Simulation summary

L11 NiCu (R-3m), (11-20) surface, 4.9 Å film | DFT-PBEsol | mean distance to the closest neighbouring atom: 2.393 angstrom | film thickness (nucleus to nucleus): 3.646 angstrom | shortest interatomic contact: 2.369 angstrom
ordered Mg0.5Zn0.5S0.5Se0.5 (P3m1), V_Mg[0] defect (next to 1 S and 3 Se), vs. pure elements, 48 atoms/cell | DFT-PBE | E_f: 4.82 eV
MoSi2 (Fmmm), neutral Mo-on-Si antisite, under +0.75% of biaxial strain in the (110) plane, 27-atom cell | DFT-PBE | average outward displacement of the defect's nearest neighbors: 0.020 angstrom | maximum atomic displacement in the host lattice: 0.034 angstrom
InSbSe3 (R3m), sheet, layer number N = 1 | r2SCAN+D4 | orientationally averaged effective hole mass (harmonic average): 0.379 m_0
monoclinic Cr3Se4 (C2/m) | DFT-PBE | total magnetic moment per atom: 1.43 Bohr magnetons per atom
LaB2C2 (P4/mbm) | DFT-PBEsol | bulk modulus K: 173 GPa
Ni3S4 (Fd-3m), V_Ni[0] defect (6-fold site), supercell of 28 atoms, under nickel-rich conditions | PET-OMat-S (machine-learned potential) | E_f: 2.66 eV
Mg2Zr3O8 (P63mc), V_O[0] defect (next to 1 Mg and 3 Zr), vs. pure elements, 26 atoms/cell | DFT (r2SCAN) | E_f: 7.40 eV
delafossite LaCuO2, V_Cu[0] defect, simulation box of 32 atoms | DFT-PBE | average outward displacement of the defect's nearest neighbors: 0.217 angstrom | maximum atomic displacement in the host lattice: 0.217 angstrom
ordered TiSe1.5S0.5, sheet | hybrid DFT (HSE06) | VBM depth below vacuum: 6.73 eV
Ir2P (Fm-3m) | DFT-PBE | formation energy: -0.38 eV atom⁻¹
Y2PS (P4/mmm) | SevenNet-0 (machine-learned potential) | volume: 22.0 Å3/atom
Nb4TiN5 (I4/mmm), (110) surface, film thickness 4.4 Å | DFT (r2SCAN) | WF: 2.90 eV
BiSbSTe2 (R3m), sheet, layer number N = 1 | PBE+D3(BJ) (remark: doubtful) | VBM depth below vacuum: 5.11 eV
Mn2BiAs (P-6m2), (11-20) surface, film thickness 3.8 Å | DFT-PBEsol | WF: 4.38 eV
ordered In0.5Ga0.5AlSe3 (R3) | MACE-MPA-0 (machine-learned potential) | formation energy: -0.57 eV atom⁻¹
Sc2Ge2Te5 (P-3m1), V_Sc[0] defect, vs. pure elements, 36 atoms/cell | rev-vdW-DF2 | E_f: 4.25 eV
KAlMo2O8 (P-3m1), Mo_i[0] defect, simulation box of 36 atoms | DFT-PBE | maximum atomic displacement in the host lattice: 0.898 angstrom
HfSi4C5 (I-4), B_C defect (next to 4 Si), substitution level 1/20 | DFT-PBE (remark: doubtful: the moment doesn't fit the electron count, so bands are partly filled on this k-mesh) | total magnetic moment per cell: 0.889 Bohr magnetons | max. atomic spin moment m_s: 0.139 Bohr magnetons
ordered Zr0.5Ti0.5Sn (Pmn21), (100) surface, film thickness 8.5 Å | DFT-PBEsol | surface energy per unit area: 1.31 J m-2
GaBNSb (P3m1), (11-20) surface, film thickness 8.6 Å | MS2 | density of states within about 0.2 eV of the Fermi energy: 0.065 states/eV per atom
ZrPtGe2 (Pmn21) | DFT-PBEsol | density of states within about 0.2 eV of the Fermi energy: 0.410 states/eV per atom
TaMoSe3Te (P3m1), Mo_Se[0] defect (site 1 of 3), simulation box of 24 atoms | rev-vdW-DF2 | average outward displacement of the defect's nearest neighbors: -0.204 angstrom | maximum atomic displacement in the host lattice: 0.206 angstrom
PtSeTe (P3m1), (11-20) surface, 3.9 Å film | PET-OMat-S (machine-learned potential) | surface energy per unit area: 0.48 J m-2
HfTa3Se7O (Pmm2) | DFT (r2SCAN) (remark: doubtful: it includes the strain energy of another functional's geometry) | formation energy: -1.06 eV atom⁻¹
Na3N (P6/mmm), (11-20) surface, 6.6 Å film | DFT-PBEsol (remark: doubtful) | density of states within about 0.2 eV of the Fermi energy: 0.424 states/eV per atom
TlGaPAs (R3m), H_i[0] defect, vs. pure elements, 28 atoms/cell | PBEsol+D3 (remark: doubtful: it includes the strain energy of another functional's geometry) | E_f: 0.92 eV
cuprite-type Ag2O, (111) surface, film thickness 8.0 Å | DFT (LDA) | electron affinity (EA): 4.76 eV
Ta4Nb2AsPC4 (Cm) | DFT (LDA) (remark: doubtful: it includes the strain energy of another functional's geometry) | ΔE_mix vs. Pm Ta2NbPC2 and Pm Ta2NbAsC2: -1.134 meV atom⁻¹
NiFe (R-3m), (10-10) surface, film thickness 4.3 Å | EAM (force field) | surface energy per unit area: 1.79 J m-2
CoNiCu2 (P4mm), Ir_Cu defect (next to 8 Cu and 4 Ni), (001)-oriented, in-plane biaxial strain of -3.6%, 1 of 18 sites doped | DFT (LDA) | density of states within about 0.4 eV of the Fermi energy: 0.877 states/eV per atom | spin polarization near the Fermi level: -43.67 % | total magnetic moment per cell: 17.89 Bohr magnetons | max. atomic spin moment m_s: 1.559 Bohr magnetons
Heusler Co2MnGa (Fm-3m), Co_Ga[0] defect, simulation box of 32 atoms | DFT-PBEsol | density of states within about 0.4 eV of the Fermi energy: 0.757 states/eV per atom | spin polarization near the Fermi level: 27.07 % | total magnetic moment per cell: 37.97 Bohr magnetons | max. atomic spin moment m_s: 2.657 Bohr magnetons